Simulation summary

hexagonal Si₃N₄(101̄0) on an orthorhombic Au₂O₃(110) substrate was studied in r2SCAN+rVV10, where its minimum distance across the interface d_min equals 1.30 Å and its interface dipole Δ equals -0.21 eV.
Within r2SCAN+rVV10, hexagonal Zn(0001) on a hexagonal Cr₂AlC(0001) substrate is found to have a work of interfacial separation of 3.71 J/m², a minimum distance across the interface d_min of 2.45 Å and a contact potential difference V_CPD of -0.27 eV.